DFT results

Mg2RhIr2Zn5 (P4/mbm, No. 127) / DFT (r2SCAN) / lightness in the CIE L*a*b* color space: 73 / CIELAB a* (+ red, − green): 0.00 / b*: 2 / CIE 1976 a,b chroma: 2
Cs2RbVCl6 (Fm-3m) / r2SCAN+U+rVV10 / depth of the other spin channel's band edge below the valence band maximum: 0.94 eV / opposite-spin conduction band edge above the CBM: 1.15 eV